crystal; space group; system; method; theoretical energy gap [eV]; measured
SrZnSeO5; C2/c; -; HISS; 4.0; -
tetragonal silver indium telluride; #122; -; HISS; 1.4; band gap = 0.96 eV (chalcopyrite)
trigonal Cd1 Ir2 Sn2; #164; biaxial ε∥ = +2%, (0001) plane; HSE06; 0.0; -
tetragonal ordered TiMoGe0.5Si0.5; #99; lattice fixed to that of Ti2V2GeSi; HISS; 0.0; -